{"compound": "amorphous SiO2 with 4.1 OH per 100 Å² of surface", "system": "reaction Ru(tmm)(CO)3 → Ru(tmm)(CO)2* + CO (Ru(tmm)(CO)3 = tricarbonyl(trimethylenemethane)ruthenium) at a full inhibitor layer of (tert-butyl)(dimethylamino)dimethylsilane (bound by SiMe2(tBu)(NMe2) + H* → SiC6H15* + C2H7N; 2.1 per nm²), less one molecule per cell,, 1.45 nm² supercell, gas pressure 10 Pa", "method": "transition-state theory on HSE06-D3(BJ)//r2SCAN+rVV10", "remark": "not checked against measurements; one patch of a glass that a learned potential made; the slab has a lower form; with estimated vibrations", "log10 of the net turnover frequency in s⁻¹ at 150 °C, neglecting competing reactions": -15.8, "log10 of the net turnover frequency in s⁻¹ at 250 °C, neglecting competing reactions": -13.2, "log10 of the net turnover frequency in s⁻¹ at 350 °C, neglecting competing reactions": -11.3}